When InPS4 (space group #82) is calculated with DFT (r2SCAN), the largest principal effective mass of holes is 1.22 mₑ, the energy separation to the next band at the valence band maximum is 0.52 eV, the closest approach in energy of the next band to the lowest conduction band in the vicinity of the CBM is 0.40 eV, the smallest energy separation to the next band among states near the valence band maximum is 0.38 eV and the limited electron density-of-states effective mass (r2SCAN) is 0.48 mₑ. When NaYSe2 (space group #166) is calculated with r2SCAN+rVV10, the largest principal effective mass of holes is 2.33 mₑ, the energy separation to the next band at the valence band maximum is 0.00 eV, the closest approach in energy of the next band to the lowest conduction band in the vicinity of the CBM is 2.29 eV and the smallest energy separation to the next band among states near the valence band maximum is 0.00 eV. When Cd2SeBr2 (space group #164) is calculated with a calculation of effective masses (r2SCAN on HSE06+D3's structure, without spin-orbit coupling) (remark: or more), the largest principal effective mass of holes is 50 mₑ. When BaHf(BO3)2 (space group #148) is calculated with DFT (r2SCAN), the largest principal effective mass of holes is 12.17 mₑ, the energy separation to the next band at the valence band maximum is 0.22 eV, the closest approach in energy of the next band to the lowest conduction band in the vicinity of the CBM is 0.36 eV, the smallest energy separation to the next band among states near the valence band maximum is 0.01 eV, the abs(Ec↑ − Ec↓) is 0.00 eV and the magnitude of the exchange splitting of the valence band edge is 0.00 eV.